First-principles data

With r²SCAN, we obtain for Nb on Ti's site in Pb2ZrTiO6 (space group R3m) (remark: this charge state isn't settled) a nearest-neighbour distance dNN of Nb (neighbour: O), charge 0 of 1.92 angstrom and a Δr(Nb) from the lattice site, q = 0 of 0.02 angstrom. With r²SCAN, we obtain for a niobium-for-tantalum substitution (Nb_Ta) in B-tantalum pentoxide (space group C2/c, #15) a nearest-neighbour distance dNN of Nb (neighbour: O), charge -1 of 1.83 angstrom and a Δr(Nb) from the lattice site, q = -1 of 0.02 angstrom. With r²SCAN, we obtain for a niobium-for-hafnium substitution (Nb_Hf) in t-hafnium oxide a nearest-neighbour distance dNN of Nb (neighbour: O), charge -1 of 2.14 angstrom and a Δr(Nb) from the lattice site, q = -1 of 0.00 angstrom. With r²SCAN, we obtain for a niobium-for-gallium substitution (Nb_Ga) in indium gallium zinc oxide (space group R3m, #160) a nearest-neighbour distance dNN of Nb (neighbour: O), charge +2 of 1.89 angstrom, a Δr(Nb) from the lattice site, q = +2 of 0.00 angstrom, a nearest-neighbour distance dNN of Nb (neighbour: O), charge +1 of 1.88 angstrom and a Δr(Nb) from the lattice site, q = +1 of 0.10 angstrom. With DD-RSH-CAM, we obtain for Nb on Ti's site in tetragonal BaTiO3 (space group P4mm) (remark: the perfect host is probably unstable at 0 K) a nearest-neighbour distance dNN of Nb (neighbour: O), charge +1 of 1.86 angstrom, a Δr(Nb) from the lattice site, q = +1 of 0.07 angstrom, a nearest-neighbour distance dNN of Nb (neighbour: O), charge 0 of 1.87 angstrom and a Δr(Nb) from the lattice site, q = 0 of 0.06 angstrom. With HSE, we obtain for a niobium-for-titanium substitution (Nb_Ti) in tetragonal lead titanate (space group P4mm, #99) a nearest-neighbour distance dNN of Nb (neighbour: O), charge +1 of 1.78 angstrom, a Δr(Nb) from the lattice site, q = +1 of 0.09 angstrom, a nearest-neighbour distance dNN of Nb (neighbour: O), charge 0 of 1.79 angstrom and a Δr(Nb) from the lattice site, q = 0 of 0.09 angstrom. Calculations on a niobium-for-yttrium substitution (Nb_Y) in cubic yttrium oxide (space group Ia-3, #206) (substitutional site 8a, coordination number 6 with O ligands, mean bond length at the site 2.28 Å) with r²SCAN yield a nearest-neighbour distance dNN of Nb (neighbour: O), charge 0 of 2.18 angstrom, a Δr(Nb) from the lattice site, q = 0 of 0.01 angstrom, a nearest-neighbour distance dNN of Nb (neighbour: O), charge -1 of 2.30 angstrom and a Δr(Nb) from the lattice site, q = -1 of 0.10 angstrom. With HSE, we obtain for a niobium-for-magnesium substitution (Nb_Mg) in rock-salt magnesium oxide a nearest-neighbour distance dNN of Nb (neighbour: O), charge 0 of 2.21 angstrom and a Δr(Nb) from the lattice site, q = 0 of 0.00 angstrom.